Computed values

crystal; symmetry; method; result
NpAm4O10; I4/mmm; DFT-r2SCAN; "Bader volume averaged over Np sites 14.9 Å³; Bader volume averaged over Am sites 15.2 Å³; Bader volume averaged over O sites 11.9 Å³"
Ba2PbZrO6; Fm-3m; DFT-r2SCAN; atomic volume 15 Å3/atom
VCrP2; Pmc21; DFT-r2SCAN; formation energy -0.7 eV atom⁻¹
CaU3Ti8O24; P-1; r2SCAN+U; formation energy -3.4 eV atom⁻¹
TaSeS; R3m; r2SCAN+rVV10; "interband ε_2 at 3 eV 5.8; interband ε_2 at 5 eV 9.7"
Cs2MoF7; C2/c; r2SCAN+U; "energy offset ΔE to the next same-spin valence band 0.00 eV; ΔE to VB top of opposite spin 1.63 eV"
HfSe; P63/mmc; DFT-r2SCAN; "Bader volume averaged over Hf sites 15.3 Å³; Bader volume averaged over Se sites 23.1 Å³"
C18H10F6; P-1; r2SCAN+rVV10; "effective mass of holes at an angle of 19° to [1−1−1] 0.19 m_0; effective mass of holes at 15° to the b-axis 1.7 m_0"
Hf3Pd2AuAl3; P-62m; DFT-r2SCAN; average interband ε₂ between 800 and 2500 nm 35
ZnVSF5; P-1; r2SCAN+U; [110]-direction electron mass 2.5 m_0
Hf3Pt5; P4/mmm; DFT-r2SCAN; "avg. Bader charge (Hf) 1.91 e; avg. Bader charge (Pt) -1.15 e"
C8H7BaNO5; P-1; DFT-HSE06; "calculated min. direct gap 3.81 eV; calculated SOC-corrected band gap 3.76 eV"
Sc2NbCo9; R-3m; DFT-r2SCAN; magnetization M 1.0 μB per atom
Mg2FeCo3; R-3m; DFT-r2SCAN; "plasma frequency 6.19 eV; rms band velocity at the Fermi level 5.90 ×10⁵ m/s; electrical resistivity times electron MFP 9.38 ×10⁻¹⁶ Ω m²; lowest Drude plasma frequency 6.16 eV; maximum plasma frequency 6.24 eV; resistivity × MFP along the best axis 8.85 ×10⁻¹⁶ Ω m²"
C2H8Cl3CuN; C2/c; r2SCAN+rVV10; magnetization M 0.0 μB per atom
SrPdRuO6; P312; DFT-r2SCAN; "reflectivity at 450 nm 25 %; reflectivity at 550 nm 25 %; reflectivity at 633 nm 30 %; reflectivity at 650 nm 31 %"